Calculated properties

r2SCAN+SOC gives the (110) surface of Mg3Zn2In [P4/mmm] (9.2 Å film) a computed electronic band gap of 0.00 eV. HSE12 predicts that the (100) facet of Ti2Pt3Zn [C2/m] (8.2 Å thick film) has a computed electronic band gap of 0.00 eV.